First-principles data

We ran r2SCAN-L on Bi2Mg2RbCs (P4mm) and found that its theoretical smallest direct gap is 0.803 eV.